Simulation summary

[r²SCAN] InGaZnO4 quenched into the amorphous state at 3 K ps⁻¹, In atom (bonded to 6 O; 3.94 Å from the defect) at an O vacancy (charge 0; the missing O was bonded to 2 In and 1 Ga; nearest metals Ga at 1.6 Å, In at 1.8 Å, In at 2.4 Å, Ga at 3.3 Å and Zn at 3.4 Å) (remark: not checked against measurements; a learned potential made the glass; with the core hole its sign may differ): initial-state In 1s binding-energy shift (relative to its element's mean in the defect-free film) = 0.19 eV, initial-state In 1s binding-energy shift (relative to the same atom without the defect) = -0.06 eV